Calculations on AuCuSb2 [P-3m1] with PBE yield a bulk modulus of 80 GPa.

With MACE-MPA-0 (machine-learned potential), we obtain for Al3As2Sb [Imm2] a bulk modulus of 68 GPa.

Calculations on N3NbTa2 [P3] with PET-MAD-S 1.6 (machine-learned potential) yield a bulk modulus of 275 GPa.

With PBE, we obtain for AlGaPSb [P3m1] a bulk modulus of 56 GPa.

Calculations on In4Al2P3Sb3 [Cm] with PBE yield a bulk modulus of 49 GPa.

With PET-OMat-S (machine-learned potential), we obtain for ordered Zr1.5Ti0.5N [Amm2] a bulk modulus of 173 GPa.

Calculations on CaO6SrTi2 [Fm-3m] with AM05+U yield a bulk modulus of 179 GPa.

Calculations on AsCa12N4P3 [Pm] with PET-MAD-S 1.6 (machine-learned potential) yield a bulk modulus of 64 GPa.

Calculations on cubic antiperovskite Ca3NSb with PET-OMat-S+D3(BJ) (machine-learned potential) yield a bulk modulus of 63 GPa.

Calculations on Mo2O9W [Cmmm] with SevenNet-l3i5 (machine-learned potential) yield a bulk modulus of 149 GPa.

Calculations on IrRuSnZn [P4mm] with PBEsol yield a bulk modulus of 213 GPa.

With PBE+D3, we obtain for CuAu-ordered In0.5Ga0.5P a bulk modulus of 69 GPa.

With Stillinger-Weber (force field), we obtain for Cd2S4TeZn3 [R3m] a bulk modulus of 88 GPa.

Calculations on PtNiGeSi [P4mm] with MACE-MPA-0 (machine-learned potential) yield a bulk modulus of 154 GPa.

With PBEsol, we obtain for BiCsO3 [Pm-3m] a bulk modulus of 88 GPa.

Calculations on ordered Si0.25Ge0.75C [P-43m] with CHGNet 0.3.0 (machine-learned potential) yield a bulk modulus of 297 GPa.